Computed values

| Formula | Symmetry | Method | Average volume per atom [Å³/atom] |
|---|---|---|---|
| zinc-blende GaSb | F-43m | GGA-PBEsol | 29 |